Simulation summary

HSE06 run on Ca2Pd3O5 (Cccm) finished: calculated least direct gap = 1.07 eV